Simulation summary

According to DSH, the point defect Ba_Rb in RbCuO2 (C2/c, no. 15) (1 in 8) has a calculated energy gap between occupied and unoccupied states of 1.317 eV, a net magnetic moment of the simulation cell (spin only) of 1 Bohr magnetons and a maximum spin magnetic moment on a single atom of 0.772 Bohr magnetons.